First-principles data

C10H10Cl4N4Zn [No. 15]
functional: r2SCAN+rVV10 shifted to the HSE06 gap
refractive index at 589 nm (at 35° from c): 1.69
refractive index at 589 nm (along b): 1.77
refractive index at 589 nm (at 52° from a): 2.02

W3Al [Cmmm]
functional: r2SCAN meta-GGA
electrons per atom (filled shells, W 5d): 5.0
band centre from the Fermi level (filled shells, W 5d): -3.13 eV
electrons per atom (filled shells, Al 3p): 2.3
band centre from the Fermi level (filled shells, Al 3p): -4.28 eV